Calculated properties

| formula | space group | functional | result |
|---|---|---|---|
| CrSnF4 | C2/c | r2SCAN+U | ρ 4.67 g cm⁻³ |
| WO3 | Pm | DFT-r2SCAN | ⟨q_Bader⟩(W) 3.16 e; ⟨q_Bader⟩(O) -1.05 e |